DFT results

* (101) surface of α-cristobalite SiO2 with 4.9 Q³ silanols/nm², band of the Si-O stretch of O bonded to Ru and Si (mixed with the bend of CH bonded to two C and Ru; C-C stretch of CH bonded to two C and Ru; 2 modes per cell) at the reacting site before the step O-Ru(C5H5)* + H2O → O-Ru(OH)* + CpH (earlier: RuCp2 binds at O-H and loses Cp as CpH), cell covering 1.6 square nanometres: r2SCAN+rVV10 (remark: such values missed their lab check in r2SCAN+rVV10) harmonic wavenumber (intensity-weighted mean) 1012 cm-1, harmonic wavenumber with D in place of H 910 cm-1
* otherwise H-covered Si(001)-2×1, band of the Si-C stretch of CH3 bonded to Si (one mode per cell) at the reacting site after the step SiH3CH3(g) → SiH3* + CH3* (at the two atoms of one dimer (bare Si and bare Si)), 2.4 nm² cell: rev-vdW-DF2 (remark: the product may have lower forms) harmonic wavenumber 660 cm-1
* hydroxylated hexagonal La2O3(0001), with 10.0 OH per nm², gain peak (mostly the O-H stretch of weakly hydrogen-bonded OH bonded to three La) in the infrared difference spectrum (after less before, reacting groups only, field normal to the surface, 20 cm-1 line width) of the step O-H* + O-HfCl3* → (O)2HfCl2* + HCl (earlier: HfCl4 binds at O-H and loses Cl as HCl), 1.2 nm² cell: r2SCAN+rVV10 (remark: such values missed their lab check in r2SCAN+rVV10; one of several forms of this termination; the product may have lower forms) harmonic wavenumber 3782 cm-1
* HfO2(-111) (monoclinic, hydroxylated, terminal OH 2.3/nm², bridging OH 2.3/nm²), band of the antisymmetric Hf-O stretch of O bonded to three Hf and Mo (mixed with the antisymmetric Mo-F stretch of F bonded to Hf and Mo; the lower in wavenumber of 2 such; one mode per cell) at the reacting site after the step O-H* + MoF6 → O-MoF5* + HF, cell covering 1.3 square nanometres: r2SCAN+rVV10 (remark: such values missed their lab check in r2SCAN+rVV10; other bonds also changed, which the equation doesn't show; the product may have lower forms; less sure, as it couples to atoms that were held) harmonic wavenumber 417 cm-1, harmonic wavenumber with D in place of H 416 cm-1
* wurtzite gallium(III) nitride (P63mc, #186), Si_{Ga}-Vac_{Ga} pair, charge -2, C1 symmetry, local vibrational mode: the 5th highest of 6 found about its light atoms, in a phonon gap: r²SCAN (remark: its lab check passed, but had no case like this; the defect has a further local mode, which wasn't calculated) harmonic wavenumber 408 cm-1, harmonic wavenumber (³⁰Si in place of ²⁸Si at the defect's Si) 402 cm-1